Formula	Space group	System	Functional	Remark	Result
CdO$_2$Sr	P4/mmm	-	vdW-DF2	-	density of states N(E) averaged over approximately E$_F$ ± 0.2 eV 0.157 states/eV per atom; Fermi-surface average of v$_F$ 1.671 10⁵ m/s; G$_H$ 51.31 GPa; Hill-averaged Young's modulus 129.5 GPa; elastic constant C$_{11}$ 155.5 GPa; elastic constant C$_{12}$ 58.75 GPa
Ag5Sn2	P-1	+0.8% biaxial strain in the (010) plane	r2SCAN meta-GGA	-	a 5.170 Å; lattice parameter b 5.094 Å; c-axis lattice parameter 5.477 Å; crystallographic density D$_x$ 9.430 g/cm3; mean nearest-neighbour (NN) spacing 2.902 Å; shortest Ag–neighbor distance in the first coordination shell 2.890 Å
AsCa	P$\bar{6}$2m	-	r2SCAN meta-GGA	doubtful: the gap is so narrow that the bands may be crossed or inverted	calculated minimum direct band gap 1.208 eV
C$_2$H$_8$N$_6$NiS$_2$	P2$_1$/c	-	rVV10	-	m$_e$* 2.54 m_0